Computed values

Compound, Method, Remark, Result
film of cubic Ge(110) on cubic AlAs(110), r2SCAN+rVV10, -, ideal work of separation (W_sep) 2.11 J m⁻²; minimum interfacial distance 2.47 Å; interface dipole potential 0.286 eV
film of orthorhombic SrRuO3(010) on cubic SrTiO3(100), r2SCAN+rVV10, -, minimum interfacial distance 1.98 Å; interface dipole potential 2.50 eV
"AlAs/Al0.8125Ga0.1875As0.625Sb0.375 heterojunction, (001) orientation, at the in-plane lattice constant of GaAs", HSE06 + SOC, -, barrier height for electrons going from AlAs to Al0.8125Ga0.1875As0.625Sb0.375 0.0763 eV; barrier height for holes going from AlAs to Al0.8125Ga0.1875As0.625Sb0.375 -0.813 eV; calculated Eg(AlAs) 1.97 eV; calculated Eg(Al0.8125Ga0.1875As0.625Sb0.375) 1.23 eV
film of cubic Pt(111) on hexagonal Sr(0001), r2SCAN+rVV10, -, ideal work of separation (W_sep) 3.25 J m⁻²; minimum interfacial distance 2.78 Å; contact potential across the interface 3.03 eV
F-43m InP(100) on P-31m BaSb2O6(11-20), r2SCAN+rVV10 with HSE06 band edges, -, barrier height for holes going from InP to BaSb2O6 3.00 eV; barrier height for electrons going from BaSb2O6 to InP -0.485 eV
"film of tetragonal MoSi2(101) on orthorhombic P2O5(100), coincidence cell 2", r2SCAN+rVV10, -, minimum interfacial distance 2.64 Å; interface dipole potential 0.301 eV
Cu3Au(111)/CaMoO4(001), r2SCAN+rVV10, -, vertical distance across the interface 2.33 Å
film of cubic Ag(100) on hexagonal LaSeF(10-10), r2SCAN+rVV10, -, minimum interfacial distance 2.52 Å; interface dipole potential 0.555 eV
"hexagonal BN(0001)/trigonal Mg3Sb2(01-11) interface, coincidence cell 3", r2SCAN+rVV10 with HSE06 band edges, -, barrier height for holes going from BN to Mg3Sb2 -1.50 eV; barrier height for electrons going from Mg3Sb2 to BN 3.50 eV
film of cubic Pt(100) on orthorhombic SiB3(100), r2SCAN+rVV10 with HSE06 band edges, this method failed a lab check: a barrier's change between two metals on one substrate, electron Schottky barrier 1.07 eV; hole Schottky barrier 1.12 eV
film of cubic YNiSb(110) on cubic ErAuSn(110), r2SCAN+rVV10, -, ideal work of separation (W_sep) 3.07 J m⁻²; minimum interfacial distance 2.71 Å; interface dipole potential -0.599 eV
"F-43m CdS(100) on Pm-3m BaSnO3(100), fit 2", r2SCAN+rVV10 with HSE06 band edges, -, barrier height for holes going from CdS to BaSnO3 0.944 eV; barrier height for electrons going from BaSnO3 to CdS 0.470 eV
film of tetragonal CoPt(001) on cubic RuSe2(100), r2SCAN+rVV10 with HSE06 band edges, this method failed a lab check: a barrier's change between two metals on one substrate, electron Schottky barrier -0.101 eV; hole Schottky barrier 1.33 eV
film of cubic Ag(100) on cubic CdSe(100), r2SCAN+rVV10, this method failed a lab check: work of separation, ideal work of separation (W_sep) 0.859 J m⁻²
P63mc CdS(10-10) on F-43m AlSb(110), r2SCAN+rVV10, -, ideal work of separation (W_sep) 0.535 J m⁻²; minimum interfacial distance 2.34 Å; interface dipole potential 0.354 eV
Im-3m Li(110) on I4/mcm Nb5Ge3(211), r2SCAN+rVV10, -, ideal work of separation (W_sep) 2.04 J m⁻²; minimum interfacial distance 2.47 Å; contact potential across the interface -1.12 eV